r2SCAN+rVV10 gives tetrakis(dimethylamido)zirconium adsorbed on hydroxylated monoclinic ZrO2(-111), with 4.5 bridging OH per nm² (1.33 nm² cell) (remark: not checked against measurements; includes a rearrangement of the surface) a molecular adsorption energy (negative if bound) of -3.07 eV.
HSE06 ΔSCF on r2SCAN+rVV10 geometries predicts that an O atom (bonded to C, and to Hf of the surface; O-C 1.17 Å, O-surface Hf 2.52 Å; one of 2 alike) of intact adsorbed Mo(CO)6 on OH-terminated m-HfO<sub>2</sub>(-111) (terminal OH: 2.3 nm⁻², bridging OH: 2.3 nm⁻²) (at a coverage of 0.76/nm²) (remark: not checked against measurements; a bond of the surface opens) has a core-level O 1s binding-energy shift (relative to O bonded to C in gaseous hexacarbonylmolybdenum) of -1.61 eV.
transition-state theory on ωB97M(2)//PBE0-D3(BJ) with Lindemann falloff gives the gas-phase reaction Al(MeCp)Cl2 → AlHCl2 + cyclo[C(CH2)CHCHCHCH] (remark: the same calculation in ωB97M-V missed its lab check on main-group rates; a bond opens before this saddle, over an unknown barrier) a log10(k<sub>max</sub> / s⁻¹) at 300 °C in 100 Pa N<sub>2</sub>, with k<sub>max</sub> an upper bound on the rate constant of -7.0.
LAK on r2SCAN geometries gives a Zn atom (bonded to 4 O at 1.90 to 2.00 Å) in low-density amorphous InGaZnO<sub>4</sub> (5.53 g/cm³) (non-defective cell, melt-quench realization 7) (remark: such values missed their lab check; a learned potential made the glass) a ⁶⁷Zn NMR quadrupolar coupling parameter C_Q of 24.5 MHz.